Simulation summary

Formula, Symmetry, Case, Theory, Remark, e²qQ/h of ²⁷Al [MHz], Atomic spin population (Voronoi partitioning) [electrons]
theta-Al2O3, -, "Al vacancy, charge +2, spin 3/2, on the Al site with 4 O at a mean 1.77 Å, about C1 symmetry, nucleus: Al with 6 O at 1.85 to 2.00 Å, 1.9 Å from the atom with the most spin, mean of 2 alike", r²SCAN on HSE06 geometries, "a lower, rearranged state exists; the state is in doubt; the ground state is unsure", 3.33, -0.007
wurtzite AlN, No. 186, "N vacancy, charge 0, spin 1/2, about Cs symmetry, nucleus: Al with 4 N at 1.88 to 1.89 Å, 3.05 Å from the atom with the most spin", PBEsol on HSE06 geometries, -, 1.61, 0.010